[GGA-PBE] WMoGeSi3 [Amm2] (remark: without LO-TO splitting): top zone-centre optical mode = 403 cm⁻¹
[PET-MAD-S 1.6+D3(BJ) (machine-learned potential)] Al2Ga3InSb6 [Cm, monoclinic] (remark: without LO-TO splitting): top zone-centre optical mode = 318 cm⁻¹
[LDA] Al5As3PSb(010) [Cm, monoclinic], 4.1 Å film: IP = 5.76 eV
[PW91] Ge2LaNi2(100) [I4/mmm, tetragonal], 4.2 Å film (remark: doubtful: it includes the strain energy of another functional's geometry): specific surface energy = 1.32 J/m^2
[HSE06@PBE] Ge3Si(100) [C2/m, monoclinic], 6.5 Å film, hydrogen-capped: conduction band minimum below the vacuum level = 3.21 eV
[vdW-DF-cx] 2H-TaS2 [P63/mmc], sheet, 3 layers: cleaving energy = 0.47 J/m^2
[GGA-PBE] HfTe2, Bi-on-Te substitution (Bi_Te) in a sheet, 1 in 24 (remark: doubtful): substitution energy = 1.71 eV
[PW91] HfN4Ti2Zr [I-4m2, tetragonal], Mo-on-Ti substitution (Mo_Ti) (site 1 of 2), 1 in 8: near-Fermi-level density of states (DOS, window half-width ≈ 0.4 eV) = 0.412 states/eV per atom
[GGA-PBE] CoMoNi3V [C2, monoclinic]: average distance from Ni to its 12 nearest neighbors = 2.558 Å, average distance from Co to its 12 nearest neighbors = 2.557 Å
[GGA-PBE] VPt2Si3 [Pmc21], neutral V-on-Si antisite (9-fold site), 24-atom cell: near-Fermi-level density of states (DOS, window half-width ≈ 0.4 eV) = 0.350 states/eV per atom
[GGA-PBE] AuCsO(100) [Cmcm, orthorhombic], 8.7 Å film (remark: doubtful: it includes the strain energy of another functional's geometry): specific surface energy = 0.23 J/m^2
[GGA-PBEsol] Nb3O10Ta [P1, triclinic]: cell volume per atom = 12.0 Å³ per atom
[r²SCAN] CdTe2Zn(100) [Pmn21, orthorhombic], 9.0 Å film: average nearest-neighbour interatomic distance = 2.652 Å, film thickness (nucleus to nucleus) = 7.376 Å, min. internuclear distance = 2.573 Å
[LAK] Cr2MgS4 [Fd-3m, cubic], Pd-on-Cr substitution (Pd_Cr), 12.5% Pd: total magnetization of the cell = 19.98 Bohr magnetons, largest atomic spin magnetic moment = 3.057 Bohr magnetons
[HSEsol] O6Pb2TiZr(010) [Amm2, orthorhombic], 4.0 Å film: calculated direct band gap = 2.511 eV
[rev-vdW-DF2] PAsO4 [Pnma], sheet, 1 layer: IP = 8.87 eV